Crystal	Symmetry	Functional	Result
CaGeF6	R-3	DFT (r2SCAN)	Ge quadrupolar coupling constant C_Q (absolute value) 1.45 MHz; frequency of the uppermost Ge NQR line 0.242 MHz; V_zz at the F nucleus 14.1 ×10²¹ V/m²; η of the EFG at F 0.07
Mg2Pt6B (magnesium platinum boride)	P4/mmm	DFT (r2SCAN)	B quadrupolar coupling constant C_Q (absolute value) 0.160 MHz; frequency of the uppermost B NQR line 0.080 MHz
Ba-Ag-Ga compound BaAg3Ga	Imma	DFT (r2SCAN)	Ga quadrupolar coupling constant C_Q (absolute value) 17.5 MHz; frequency of the uppermost Ga NQR line 8.88 MHz
MnTiO4 (manganese titanium oxide)	P2/c	r²SCAN+U	Ti quadrupolar coupling constant C_Q (absolute value) 18.4 MHz; frequency of the uppermost Ti NQR line 3.56 MHz
Zr-Ru-Ga compound ZrRuGa5	P4/mmm	DFT (r2SCAN)	Ru quadrupolar coupling constant C_Q (absolute value) 14.3 MHz; frequency of the uppermost Ru NQR line 4.30 MHz
Ti-Pd-In compound Ti2PdIn	P4/mmm	DFT (r2SCAN)	Pd quadrupolar coupling constant C_Q (absolute value) 96.0 MHz; frequency of the uppermost Pd NQR line 28.8 MHz; V_zz at the In nucleus -12.9 ×10²¹ V/m²; η of the EFG at In 0.00; In quadrupolar coupling constant C_Q (absolute value) 241 MHz; frequency of the uppermost In NQR line 40.2 MHz
Zr-Ni-In compound ZrNi6In	P4/mmm	DFT (r2SCAN)	In quadrupolar coupling constant C_Q (absolute value) 2.65 MHz; frequency of the uppermost In NQR line 0.442 MHz
Ca-Zn-Ga compound CaZnGa	P6_3/mmc	DFT (r2SCAN)	Ga quadrupolar coupling constant C_Q (absolute value) 43.4 MHz; frequency of the uppermost Ga NQR line 21.7 MHz
Pd4Pt4Sb (palladium platinum antimonide)	I4/mmm	DFT (r2SCAN)	Sb quadrupolar coupling constant C_Q (absolute value) 33.3 MHz; frequency of the uppermost Sb NQR line 9.99 MHz
Zr4MnNiAs2 (zirconium manganese nickel arsenide)	Pm	DFT (r2SCAN)	Ni quadrupolar coupling constant C_Q (absolute value) 11.2 MHz; frequency of the uppermost Ni NQR line 6.09 MHz
CaAu6Ge2	P4/mmm	DFT (r2SCAN)	Ge quadrupolar coupling constant C_Q (absolute value) 20.6 MHz; frequency of the uppermost Ge NQR line 3.43 MHz
Hf-Mn-Fe compound HfMnFe	Imma	DFT (r2SCAN)	Mn quadrupolar coupling constant C_Q (absolute value) 26.6 MHz; frequency of the uppermost Mn NQR line 7.98 MHz; V_zz at the Fe nucleus -3.69 ×10²¹ V/m²; η of the EFG at Fe 0.24
CaLa2ThN4 (calcium lanthanum thorium nitride)	I4/mmm	DFT (r2SCAN)	La quadrupolar coupling constant C_Q (absolute value) 6.85 MHz; frequency of the uppermost La NQR line 1.47 MHz; V_zz at the Th nucleus -19.5 ×10²¹ V/m²; η of the EFG at Th 0.00; Th quadrupolar coupling constant C_Q (absolute value) 1466 MHz; frequency of the uppermost Th NQR line 440 MHz
Sc3PdGa3Si2 (scandium palladium gallium silicide)	P-62m	DFT (r2SCAN)	Pd quadrupolar coupling constant C_Q (absolute value) 12.1 MHz; frequency of the uppermost Pd NQR line 3.64 MHz; V_zz at the Ga nucleus -5.16 ×10²¹ V/m²; η of the EFG at Ga 0.11; Ga quadrupolar coupling constant C_Q (absolute value) 21.4 MHz; frequency of the uppermost Ga NQR line 10.7 MHz
Cu-Au-Zn compound CuAuZn	I4mm	DFT (r2SCAN)	Zn quadrupolar coupling constant C_Q (absolute value) 1.52 MHz; frequency of the uppermost Zn NQR line 0.455 MHz
Rb2IF5	P-1	DFT (r2SCAN)	I quadrupolar coupling constant C_Q (absolute value) 3731 MHz; frequency of the uppermost I NQR line 1119 MHz
Ca-Pt-Zn compound CaPtZn	P-62m	DFT (r2SCAN)	Zn quadrupolar coupling constant C_Q (absolute value) 5.94 MHz; frequency of the uppermost Zn NQR line 1.60 MHz
CaB3O5(OH)	Pna2_1	DFT (r2SCAN)	H quadrupolar coupling constant C_Q (absolute value) 0.262 MHz; frequency of the uppermost H NQR line 0.201 MHz
Nb-V-Ru compound NbV3Ru2	Cmmm	DFT (r2SCAN)	Ru quadrupolar coupling constant C_Q (absolute value) 47.1 MHz; frequency of the uppermost Ru NQR line 14.0 MHz
Sr2HfTe4 (strontium hafnium telluride)	Pbam	r²SCAN+rVV10	Hf quadrupolar coupling constant C_Q (absolute value) 1316 MHz; frequency of the uppermost Hf NQR line 282 MHz
SrZrTeO6	P-31c	DFT (r2SCAN)	Zr quadrupolar coupling constant C_Q (absolute value) 36.1 MHz; frequency of the uppermost Zr NQR line 10.8 MHz; V_zz at the Te nucleus 0.82 ×10²¹ V/m²; η of the EFG at Te 0.00; V_zz at the O nucleus 9.86 ×10²¹ V/m²; η of the EFG at O 0.16
Ba-Mg-Zn compound BaMg2Zn	Cmcm	DFT (r2SCAN)	Mg quadrupolar coupling constant C_Q (absolute value) 4.92 MHz; frequency of the uppermost Mg NQR line 1.43 MHz; V_zz at the Zn nucleus 3.34 ×10²¹ V/m²; η of the EFG at Zn 0.24; Zn quadrupolar coupling constant C_Q (absolute value) 9.86 MHz; frequency of the uppermost Zn NQR line 2.92 MHz
Ba2Cu2PaSe5 (barium copper protactinium selenide)	C2/m	r²SCAN+rVV10	Cu quadrupolar coupling constant C_Q (absolute value) 9.03 MHz; frequency of the uppermost Cu NQR line 4.58 MHz
PtGa2Al	Cmcm	DFT (r2SCAN)	Al quadrupolar coupling constant C_Q (absolute value) 16.0 MHz; frequency of the uppermost Al NQR line 4.36 MHz
La2Ni3PdSi4 (lanthanum nickel palladium silicide)	P-4m2	DFT (r2SCAN)	Pd quadrupolar coupling constant C_Q (absolute value) 8.69 MHz; frequency of the uppermost Pd NQR line 2.61 MHz
Y4GeAsTe2	P2/m	r²SCAN+rVV10	As quadrupolar coupling constant C_Q (absolute value) 7.61 MHz; frequency of the uppermost As NQR line 4.29 MHz
Cu2VO3(PO4)	Cm	r²SCAN+U	V quadrupolar coupling constant C_Q (absolute value) 5.94 MHz; frequency of the uppermost V NQR line 1.24 MHz; V_zz at the P nucleus 4.12 ×10²¹ V/m²; η of the EFG at P 0.50
Mg-Ir-Cu compound Mg2IrCu3	R-3m	DFT (r2SCAN)	Cu quadrupolar coupling constant C_Q (absolute value) 44.9 MHz; frequency of the uppermost Cu NQR line 22.6 MHz
BaCrSe3 (barium chromium selenide)	C222_1	r²SCAN+rVV10	Cr quadrupolar coupling constant C_Q (absolute value) 7.88 MHz; frequency of the uppermost Cr NQR line 4.14 MHz
La2Pd4Sn3Sb (lanthanum palladium tin antimonide)	P-4m2	DFT (r2SCAN)	Sb quadrupolar coupling constant C_Q (absolute value) 219 MHz; frequency of the uppermost Sb NQR line 65.6 MHz
Rb3Sc3NpS8 (rubidium scandium neptunium sulfide)	R-3m	r²SCAN+rVV10	Sc quadrupolar coupling constant C_Q (absolute value) 2.44 MHz; frequency of the uppermost Sc NQR line 0.475 MHz
La-Mg-Ir compound La2MgIr2	Immm	DFT (r2SCAN)	Mg quadrupolar coupling constant C_Q (absolute value) 17.1 MHz; frequency of the uppermost Mg NQR line 4.92 MHz